Simulation summary

Mg6SeS5 (space group C2/m) was studied in r²SCAN, where its bulk modulus K equals 77 GPa.